DFT results

Formula; Space group; System; Theory; Remark; Gallium-69 hyperfine parameter along the principal axis of weakest coupling [MHz]; Intermediate-magnitude principal value of the ⁶⁹Ga hyperfine tensor [MHz]; ⁶⁹Ga A-tensor eigenvalue of largest magnitude [MHz]
wurtzite GaN; -; complex formed by Mn at the Ga position and Zn at the Ga position (Mn_{Ga}–Zn_{Ga}), charge +1, spin 1, about Cs symmetry, nucleus: Ga with 4 N at 1.92 to 2.03 Å, 3.2 Å from the atom with the most spin, mean of 2 alike; HSE; the isotropic part lacks core polarization; 23.4; 23.7; 29.1
β-Ga2O3; C2/m; Mo on Ga's site, charge +1, spin 1, on the Ga site with 6 O at a mean 2.00 Å, about C1 symmetry, nucleus: Ga with 6 O at 1.92 to 2.12 Å, 3.12 Å from the atom with the most spin; HSE; the isotropic part lacks core polarization; 63.7; 63.9; 67.9
zincblende GaAs; F-43m; Ta at an interstitial site (Ta_{i}), charge +1, spin 1, about C3v symmetry, nucleus: Ga with 4 As at 2.44 to 2.45 Å, 4.7 Å from the atom with the most spin, mean of 6 alike; HSE; the isotropic part lacks core polarization; 19.2; 19.4; 22.2
zinc-blende GaP; F-43m; Ga on P's site, charge 0, spin 1, about C3v symmetry, nucleus: Ga with 4 Ga at 2.35 to 2.50 Å, part of the defect and with the most spin; HSE; "the ground state is unsure; the isotropic part lacks core polarization"; -47.3; -47.3; -185